Simulation summary

When SrLaAsSe (C2) is calculated with PBEsol, the configurational energy (R3m ordering taken as zero) is 6.390 meV per atom. We ran OFR2 on RaSrSTe (Cm) (remark: doubtful: it includes the strain energy of another functional's geometry) and found that its configurational energy (R3m ordering taken as zero) is 18.73 meV per atom. When BeZn3TeS3 (R3m) (Cm-ordered, unlike-pair fraction 50%) is calculated with r2SCAN0 (remark: doubtful: it includes the strain energy of another functional's geometry), the configurational energy (R3m ordering taken as zero) is -0.075 meV per atom. When K3TaSeTe3 (Cm) (Cm-ordered, unlike-pair fraction 50%) is calculated with PBEsol, the configurational energy (R3m ordering taken as zero) is -0.350 meV per atom. We ran HSE06 on TaRuCu3Pt (Cc) (remark: doubtful: it includes the strain energy of another functional's geometry) and found that its configurational energy (R3m ordering taken as zero) is -11.50 meV per atom. We ran HSE06 on ordered Hg0.5Zn0.5Se (P-4m2) (Pm-ordered, unlike-pair fraction 67%) and found that its configurational energy (R3m ordering taken as zero) is -13.62 meV per atom. We ran vdW-DF on BaCaSeTe (Cm) (remark: doubtful: it includes the strain energy of another functional's geometry) and found that its configurational energy (R3m ordering taken as zero) is 10.01 meV per atom. When Rb3K2CuAsP (R-3m) (R-3m-ordered, unlike-pair fraction 0%) is calculated with HSE06, the configurational energy (R3m ordering taken as zero) is 0.766 meV per atom. We ran PET-OMAD-S (machine-learned potential) on Cs2K2CdAsP (R-3m) (R-3m-ordered, unlike-pair fraction 0%) and found that its configurational energy (R3m ordering taken as zero) is -0.211 meV per atom. When ordered Mo0.75W0.25Se2 (Cm) is calculated with MACE-MPA-0+D3(BJ) (machine-learned potential), the configurational energy (R3m ordering taken as zero) is 0.108 meV per atom. We ran PBEsol on KNa2Au3AsP (P1) and found that its configurational energy (R3m ordering taken as zero) is 0.625 meV per atom. When Pb7Se3Te4 (R-3m) (R-3m-ordered, unlike-pair fraction 43%) is calculated with vdW-DF-C09 (remark: doubtful: it includes the strain energy of another functional's geometry), the configurational energy (R3m ordering taken as zero) is -0.377 meV per atom. We ran PBEsol on Hg2Cd2S2TeSe (Cm) (ordered, space group Cm) and found that its configurational energy (R3m ordering taken as zero) is -12.16 meV per atom. We ran M06-SX on Rb3TaSeTe3 (Cmc21) (Cm-ordered, unlike-pair fraction 40%) (remark: doubtful: it includes the strain energy of another functional's geometry) and found that its configurational energy (R3m ordering taken as zero) is 5.922 meV per atom. When the lead magnesium tin selenide Pb3MgSnSe5 (R-3m) (R-3m-ordered, unlike-pair fraction 33%) is calculated with PBEsol, the configurational energy (R3m ordering taken as zero) is 0.032 meV per atom.